Simulation summary

SrPbZrTiO6 (space group I-4) | MACE-MPA-0 (machine-learned potential) (remark: doubtful: the cell and its end members may not have kept one structure) | mixing enthalpy with respect to I4/m Sr<sub>2</sub>ZrTiO<sub>6</sub> and I4/m Pb<sub>2</sub>ZrTiO<sub>6</sub>: -5.770 meV/atom